Calculated properties

tetragonal La2Ni3MnSi4 (No. 115); LDA; density of states within about 0.2 eV of the Fermi level: 0.651 states/eV per atom; spin polarisation near the Fermi level: 7.87 %; largest spin moment on one atom: 2.254 μB